compound  symmetry  system  method  remark  result
Pd(100) with one top-layer Pd atom replaced by Nb  -  -  BEEF-vdW on rescaled rev-vdW-DF2 geometries  the same calculation in rev-vdW-DF2 missed its lab check on pure metals  substitution energy of Nb for Pd relative to bulk Nb and bulk Pd -1.63 eV; impurity segregation energy, E(this site) − E(same site type 3.9 Å deep) 1.05 eV
Ti$_{2}$AlN  P6$_{3}$/mmc  iron diffusing by the vacancy mechanism, on Al's site, paired with a vacancy of Al  PBEsol on r2SCAN geometries  the same calculation in r2SCAN missed its lab check; diffusion in real samples may be far faster  Q with thermal equilibrium vacancies (relative to bulk Al) 4.04 eV
Ti2N  P42/mnm  Ir on N's site, rich limits set by the pure elements or spontaneous vacancies, ignoring other compounds  optB86b-vdW on r2SCAN geometries  not checked against measurements  heat of solution of bulk iridium at the Ti-rich limit 2.58 eV; heat of solution of bulk iridium at the N-rich limit 6.93 eV
Al_Zr point defect close to the interface of amorphous ZrO$_{2}$ on amorphous Al$_{2}$O$_{3}$  -  1.3 Å into the amorphous ZrO2 from interface 1, at a site bonded to 7 O, Fermi level at the VBM of amorphous ZrO2, against fcc Al and hcp Zr  r2SCAN  one site in one model; not converged with the cell's size; not checked against measurements  defect formation energy in charge state +2 2.69 eV; defect formation energy in charge state +1 2.97 eV; defect formation energy in charge state 0 4.43 eV